DFT results

| crystal | symmetry | theory | net spin moment [μB per atom] |
|---|---|---|---|
| ZnPdRa | #194 | DFT (r2SCAN) | 0.00 |
| Heusler Pd2HfAl | Fm-3m | DFT (r2SCAN) | 0.00 |